{"formula": "WMo₃ (110)", "sg": "P4/mmm, #123", "case": "terminated by WMo₃ over WMo₃", "xc": "r2SCAN meta-GGA", "specific surface energy [J/m²]": 3.14}
{"formula": "ZrNi₄Sn (110)", "sg": "F4̄3m, #216", "case": "terminated by a half layer of Ni over ZrNi₂Sn", "xc": "r2SCAN meta-GGA", "specific surface energy [J/m²]": 1.79}
{"formula": "Sc4C", "sg": "P-3m1", "case": "(10-11) surface, ending in Sc over Sc and C", "xc": "r2SCAN meta-GGA", "specific surface energy [J/m²]": 1.49}
{"formula": "Y₂PtS (010)", "sg": "Cmcm, #63", "case": "terminated by S over Y", "xc": "r2SCAN meta-GGA", "specific surface energy [J/m²]": 0.63}
{"formula": "ZrOs2", "sg": "P63/mmc", "case": "(10-10) surface, ending in Zr2Os over 2 Os", "xc": "r2SCAN meta-GGA", "specific surface energy [J/m²]": 2.93}
{"formula": "RuSbAs (010)", "sg": "Pmn2₁, #31", "case": "terminated by As over Ru", "xc": "r2SCAN meta-GGA", "specific surface energy [J/m²]": 1.27}
{"formula": "BaTe3", "sg": "P-421m", "case": "(201) surface, ending in half a plane of Ba over 3 Te", "xc": "r2SCAN+rVV10", "specific surface energy [J/m²]": 0.51}
{"formula": "DyZn₂ (101)", "sg": "Imma, #74", "case": "terminated by 2 Zn over Dy", "xc": "r2SCAN meta-GGA", "specific surface energy [J/m²]": 1.54}
{"formula": "Ba2GeAs2", "sg": "P21/c", "case": "(001) surface, ending in Ge over Ba", "xc": "r2SCAN+rVV10", "specific surface energy [J/m²]": 0.64}
{"formula": "SrCu₂Sb₂ (112)", "sg": "P4/nmm, #129", "case": "terminated by CuSb over Sr₂Cu₂Sb₂", "xc": "r2SCAN meta-GGA", "specific surface energy [J/m²]": 0.55}
{"formula": "C32H24N2O8Rh2", "sg": "C2/m", "case": "(001) surface, ending in H over C, 2 H, 2 C, 2 C, 2 H, C, H, C, C, 2 H and C2O2", "xc": "r2SCAN+rVV10", "specific surface energy [J/m²]": 0.09}
{"formula": "IrO2", "sg": "Pa-3", "case": "(100) surface, ending in O over Ir", "xc": "r2SCAN meta-GGA", "specific surface energy [J/m²]": 2.14}
{"formula": "Zr₃Cu₄Ge₂ (101̄0)", "sg": "P6̄2m, #189", "case": "terminated by Zr over Ge", "xc": "r2SCAN meta-GGA", "specific surface energy [J/m²]": 1.98}
{"formula": "Sc₂CuAu₃ (100)", "sg": "P4mm, #99", "case": "terminated by a half layer of ScCuAu over ScAu₂", "xc": "r2SCAN meta-GGA", "specific surface energy [J/m²]": 1.69}
{"formula": "LiTa₃O₈ (101̄)", "sg": "P2₁/c, #14", "case": "terminated by O over 2 O and O", "xc": "r2SCAN meta-GGA", "specific surface energy [J/m²]": 1.25}
{"formula": "high-temperature V₃O₅ (132)", "case": "terminated by V₃O₅ over V₃O₅", "xc": "r2SCAN meta-GGA", "specific surface energy [J/m²]": 1.66}